First-principles data

With PBEsol ΔSCF on r2SCAN+rVV10 geometries, we obtain for a surface Ta atom (bonded to H and 10 Ta, and to C and O of the adsorbate; 0.1 Å above the adsorbate-free surface's top heavy atom) beside reacted AlMe2(OiPr) (split into C5H12AlO (on Ta) and H (on Ta)) on pristine tantalum (110) substrate (0.81 nm⁻² coverage) (remark: its lab check passed, but had no case like this; other products may be lower) a binding energy of the Ta 4f7/2 photoemission line (zero at the Fermi level, calibrated using one measured line) of 22.30 eV and a Ta 4f7/2 chemical shift referenced to the substrate's own Ta 4f7/2 line of 0.74 eV.